clean (100)-oriented TiN surface, reaction Rh(acac)3 → Rh(acac)2* + acac* (Rh(acac)3 = tris(acetylacetonato)rhodium), 1.78 nm² surface unit cell by r2SCAN+rVV10 -> q_Bader of the reacting Ti atom at the transition state 1.97 e, q_Bader of the reacting Rh atom at the transition state 0.88 e